First-principles data

Compound; System; Theory; Remark; Magnetic moment [Bohr magnetons per atom]
FeAlO2Cl2; sheet; DFT (PBEsol); not the ground state; 0.7
calcite-type FeBO3; -; DFT (PBE); not the ground state; 1.0